First-principles data

crystal; case; functional; remark; activation barrier (from the adsorbed state) [eV]; transition-state energy (relative to the separated reactants) [eV]; reverse barrier [eV]
amorphous SiO2 with 4.1 OH per nm²; "etch step (*O)2SiF2 + HCOOH(g) → (*O)SiF2(OCHO) + *OH (HCOOH breaking the Si-O back bond; once the site has reacted with 1 HF), at the Si that starts bonded to F at 1.57, F at 1.58, O at 1.60 and O at 1.61 Å, whose 1.61 Å bond breaks, 1.45 nm² cell"; HSE06-D3(BJ)//r2SCAN+rVV10; "r2SCAN+rVV10 missed its lab check on barriers; one patch of a glass that a learned potential made; one site of one small amorphous model; the surface is metastable, as it has a lower form"; 0.94; 0.26; 0.10
Si(111) surface with all other surface sites capped by H; reaction GeH4(g) → GeH3* + H* (dissociative adsorption) at two neighbouring top atoms (bare Si and bare Si), 1.15 nm² simulation cell; HSE06-D3(BJ)//r2SCAN+rVV10; r2SCAN+rVV10 missed its lab check on barriers; 0.11; -0.15; 2.61